Computed values

Formula; Symmetry; System; Functional; Theoretical E_g [eV]
BaVSn2F8 (barium vanadium tin fluoride); No. 2; (010) surface plane, 16.5 Å film; r2SCAN; 0.73
Ir-Co-Ru compound Ir4Co2Ru3; No. 71; -; LDA; 0.00
Cd4ZnSe2Te3; Imm2; (010) surface, 8.8 Å film; sX-LDA; 1.78
CdZn3Se3Te; No. 156; -; HISS; 1.04
La5CoAu2; Pbam; (010) surface, 18.6 Å film; HSE06; 0.00
MgCN2; No. 166; -; DSH; 6.75
Mg2HgZn2Te5; Imm2; (100) surface, 6.7 Å film; HSE06; 2.52
Bi2SO6; No. 15; (001) surface plane, 11.7 Å film; HISS; 5.11
Pd-Cu-Al compound PdCuAl2; No. 225; -; r2SCAN; 0.00
Pt-Cu compound Pt2Cu; -; thin (001)-oriented layer, about 11 Å thick, with Pd for the outermost Pt; vdW-DF3-opt1; 0.00
TiNiGe2 (titanium nickel germanide); No. 129; -; HISS; 0.00
ZrTiSb2; P21; (001) surface, 11.0 Å film; r2SCAN+SOC; 0.00
Y-Pd-Ga compound Y5Pd4Ga; No. 123; -; BEEF-vdW; 0.00
LaScZn2; P4/mmm; (110) surface, 4.9 Å film; HSE12s; 0.00
BeHg3TeS3; No. 38; -; HSE06; 0.86
Mg-Ir-Cu compound Mg3IrCu; No. 63; (110) surface plane, 8.6 Å film; PBEsol; 0.00